Computed values

With RPBE, we obtain for the (110) face of iron cobalt germanide (Fe₃Co₄Ge) in #229 a DFT-RPBE adsorption energy Ead of molecularly adsorbed N₂ of -0.15 eV.